Si3C (C2/m), (001) biaxial strain, ε = +1.5%; DFT (r2SCAN); average volume per atom 15 Å³/atom
In2Ti2O7 (indium titanium oxide) (C2/m); N12; relative permittivity εr (electronic contribution, averaged over directions) 4.455; n∞ (orientational average) 2.111
TeSeO6 (R-3); DFT-PBEsol; frequency of the lowest Γ-point optical mode (negative values denote imaginary frequencies) 207.5 cm^-1
GaAl2PAs2 (I-4m2), (001) biaxial strain, ε = +3.6%; DD-RSH-CAM; calculated direct gap Eg,dir 1.673 eV
intermetallic Sr2PtAu3 (R-3m); DFT-PBEsol; average volume per atom 21 Å³/atom
In3Ga2P2Sb3 (R3m); MACE-MPA-0+D3(BJ) (machine-learned potential) (remark: without LO-TO splitting); highest Γ-point phonon frequency 325 cm^-1
intermetallic Ag2Cu2Al7In (Fmm2); PET-OMat-S (machine-learned potential); incompressibility 79 GPa
InGa2P3 (indium gallium phosphide) (Cmc21), (100) biaxial strain, ε = +1.2%; DFT (r2SCAN); a-axis length 3.913 angstrom; b lattice parameter 20.81 angstrom; lattice parameter c 6.586 angstrom; density 4.300 g/cm^3; mean nearest-neighbour distance 2.404 angstrom; minimum first-shell coordination distance d_min of P 2.371 angstrom
Rb2HgGeSe4 (I-42m); DFT-PBEsol; second-order elastic constant C13 8.73 GPa; second-order elastic constant C33 67.18 GPa; second-order elastic constant C44 6.24 GPa; isotropic Poisson ratio (VRH) 0.301; longitudinal sound velocity vl (polycrystalline) 2.531 km s⁻¹; polycrystalline transverse sound velocity 1.349 km s⁻¹
Ge4S5O3 (P1); DFT-PBEsol; shear modulus (VRH average) 16.86 GPa; Young's modulus E in the Hill approximation 39.41 GPa; maximum zone-centre vibrational frequency of the computational cell 791.2 cm^-1; energy relative to the composition-weighted average of GeO2 and GeS2 in their P41212 forms 51.30 meV per atom; isotropic Poisson ratio (VRH) 0.169; longitudinal sound velocity vl (polycrystalline) 3.538 km s⁻¹
SiSn (Amm2); DFT (r2SCAN); frequency of the lowest Γ-point optical mode (negative values denote imaginary frequencies) 31.83 cm^-1
intermetallic TiAuZnAl (Pmmm); hybrid DFT (HSE06); calculated energy band gap 0.0 eV
ZrTiTe4 (zirconium titanium telluride) (P2/m); vdW-DF3-opt1; average volume per atom 28 Å³/atom
Gd3GaC (gadolinium gallium carbide) (Pm-3m); HSE03; magnetization M 4.2 μB per atom
intermetallic Mg4PtCu (I422); TM; ΔHf -0.3 eV atom⁻¹
Y2ZrScP2 (yttrium zirconium scandium phosphide) (Immm); OFR2; average volume per atom 20 Å³/atom
Ir10NiPt (I4/mmm); SevenNet-0 (machine-learned potential); ΔHf 0.0 eV atom⁻¹
intermetallic V2NiPt2Pd (Pmm2); DFT (LDA); electronic DOS in a window of about ±0.4 eV centered on the Fermi energy 0.815 states/eV per atom
zinc-blende GaN (F-43m), -1.2% biaxial strain in the (110) plane; GFN1-xTB (tight binding); strain energy Es 2.381 meV per atom; average in-plane normal stress (+ tensile, − compressive) -2.486 GPa
intermetallic Li2HfZn3 (P4/mmm); PET-OMAD-S (machine-learned potential); ΔHf -0.2 eV atom⁻¹
Na2MgZnAs2 (sodium magnesium zinc arsenide) (P-4m2); AM05; average volume per atom 22 Å³/atom
intermetallic Ni2Sn (Fd-3m); SevenNet-l3i5 (machine-learned potential); ΔHf -0.1 eV atom⁻¹
CsKIn2Pb2 (P4mm), +1.12% shear strain between [100] and [001]; hybrid DFT (HSE06); calculated energy band gap 0.0 eV
ZrTiMo2N2 (Pm); PET-OMat-S (machine-learned potential); frequency of the lowest Γ-point optical mode (negative values denote imaginary frequencies) 129.9 cm^-1